First-principles data

We ran r2SCAN+rVV10 on Sr(0001) grown on ZrSi2(021), fit 2 and found that its interfacial work of separation is 1.98 J m⁻², its minimum atom–atom distance between film and substrate is 3.00 Å and its contact potential difference Φ(film) − Φ(substrate) is -2.00 eV.
We ran r2SCAN+rVV10 on rhombohedral Al2O3(01-12) grown on rhombohedral Ga2O3(01-12), fit 2 and found that its interfacial work of separation is 3.82 J m⁻², its minimum atom–atom distance between film and substrate is 1.85 Å and its dipole potential step across the interface is -0.452 eV.
When NaBr(100) grown on PbS(100), fit 2 is calculated with r2SCAN+rVV10, the interfacial work of separation is 0.268 J m⁻², the minimum atom–atom distance between film and substrate is 3.15 Å and the dipole potential step across the interface is -0.109 eV.
We ran r2SCAN+rVV10 on Bi(0001) grown on Sb(0001) and found that its interfacial work of separation is 0.526 J m⁻², its minimum atom–atom distance between film and substrate is 3.47 Å and its contact potential difference Φ(film) − Φ(substrate) is -0.437 eV.
When P-3m1 SnS2(0001) on P63/mmc InSe(0001) is calculated with r2SCAN+rVV10, the interfacial work of separation is 0.218 J m⁻², the minimum atom–atom distance between film and substrate is 3.54 Å and the dipole potential step across the interface is -0.0346 eV.
When the interface between Rh(001) and MgGa2O4(001) (spinel type) is calculated with r2SCAN+rVV10 (remark: this method failed a lab check: a work of adhesion's change between two substrates), the interfacial work of separation is 1.35 J m⁻², the work of adhesion (limited to the metal's work of cohesion) is 1.35 J m⁻² and the θc is 124 deg.
We ran r2SCAN+rVV10 on YN(100) grown on c-BN(110) and found that its interfacial work of separation is 1.26 J m⁻², its minimum atom–atom distance between film and substrate is 1.44 Å and its dipole potential step across the interface is -2.49 eV.
We ran r2SCAN+rVV10 on Ta2Se3(10-1) grown on NaH(100) (remark: this method failed a lab check: work of separation) and found that its interfacial work of separation is 0.689 J m⁻².
We ran r2SCAN+rVV10 on ScS(100) grown on Co2FeAl(100) and found that its interfacial work of separation is 2.00 J m⁻², its minimum atom–atom distance between film and substrate is 2.24 Å and its contact potential difference Φ(film) − Φ(substrate) is -1.42 eV.
When NbSi2(10-10) grown on CdSnP2(110) is calculated with r2SCAN+rVV10 (remark: this method failed a lab check: work of separation), the interfacial work of separation is 1.87 J m⁻².
When Pm-3m Sr3SnO(100) on P6/mmm ZrB2(11-20), fit 2 is calculated with r2SCAN+rVV10, the interfacial work of separation is 2.13 J m⁻², the minimum atom–atom distance between film and substrate is 2.39 Å and the contact potential difference Φ(film) − Φ(substrate) is -1.17 eV.
When CaI2(0001) grown on Bi2Te3(0001) is calculated with r2SCAN+rVV10, the interfacial work of separation is 0.212 J m⁻², the minimum atom–atom distance between film and substrate is 4.20 Å and the dipole potential step across the interface is -0.120 eV.